Calculated properties

* LaBiOSe2 [#166]: HSE06+D3 average volume per atom 24 A^3/atom
* Ba3Ir4Pb4 [#217]: r2SCAN average volume per atom 27 A^3/atom
* CoNi2Al4 [#123]: r2SCAN average volume per atom 13 A^3/atom
* La4Sn2BrCl3 [#156]: r²SCAN+rVV10 average volume per atom 31 A^3/atom
* strontium bromide iodide (SrIBr) [#62]: r²SCAN+rVV10 average volume per atom 33 A^3/atom
* Ba2CdUO6 [#225]: r2SCAN average volume per atom 16 A^3/atom
* BaZrV2O8 [#164]: r2SCAN average volume per atom 17 A^3/atom
* SrAg2SnSe4 [#23]: HSEsol average volume per atom 26 A^3/atom